Calculated properties

PBEsol run on MoW3Se6Te2, sheet finished: lattice constant a = 6.653 Å, lattice constant b = 11.50 Å, mean distance to the nearest neighbour = 2.552 Å, height between the outermost atoms = 3.556 Å
PBEsol run on Bi₃Sb₂Te₅ (R3̄m) finished: lattice constant a = 4.735 Å, lattice constant c = 47.99 Å, density = 8.066 g/cm³, mean distance to the nearest neighbour = 3.157 Å, shortest distance from Te to its first shell of neighbours = 3.121 Å, longest distance from Te to its first shell of neighbours = 3.208 Å